Calculated properties

[harmonic transition-state theory on optB88-vdW//rev-vdW-DF2] the reaction CCCHCHCC* → CCHCHCC* + C* on Mo(321) (remark: the same calculation in rev-vdW-DF2 missed its lab check on barriers): log10 k_fwd (s⁻¹) at 200 °C = 2.7, log10 k_fwd (s⁻¹) at 300 °C = 4.5, log10 k_fwd (s⁻¹) at 400 °C = 5.7, log10 of the site-normalized backward rate constant in s⁻¹ at unit coverages, 300 °C = 2.1
[harmonic transition-state theory on optB88-vdW//rev-vdW-DF2] the reaction AlH3(N(CH3)3)* → AlH3* + N(CH3)3* on Ni(111) (remark: the same calculation in rev-vdW-DF2 missed its lab check on barriers; it probably has a faster way to split; no saddle, and the path may rise further): log10 k_fwd (s⁻¹) at 200 °C = -2.3, log10 k_fwd (s⁻¹) at 300 °C = 0.5, log10 k_fwd (s⁻¹) at 400 °C = 2.5, log10 of the site-normalized backward rate constant in s⁻¹ at unit coverages, 300 °C = 6.5, log10 γ at 300 °C, γ = reaction probability per gas-surface collision = 0.0
[harmonic transition-state theory on optB88-vdW//rev-vdW-DF2] decomposition of adsorbed Si(CH3)3(OH) to adsorbed Si(CH3)2(OH) and adsorbed CH3 on the Ru(0001) surface (remark: the same calculation in rev-vdW-DF2 missed its lab check on barriers): log10 k_fwd (s⁻¹) at 200 °C = 2.0, log10 k_fwd (s⁻¹) at 300 °C = 3.6, log10 k_fwd (s⁻¹) at 400 °C = 4.8, log10 of the site-normalized backward rate constant in s⁻¹ at unit coverages, 300 °C = -0.3, log10 γ at 300 °C, γ = reaction probability per gas-surface collision = -4.7
[harmonic transition-state theory on RPBE//rev-vdW-DF2] dissociation of TiBr4* into TiBr3* and Br* on the Si-terminated C54 TiSi2(111) surface precovered with 17.6 Ti atoms/nm², simulation cell of 1.36 nm² in the surface plane (remark: the program warned about an electronic state; it may split as it lands; may be too fast, as any rise to the separated fragments isn't counted): log10 k_fwd (s⁻¹) at 200 °C = 12.6, log10 k_fwd (s⁻¹) at 300 °C = 12.6, log10 k_fwd (s⁻¹) at 400 °C = 12.6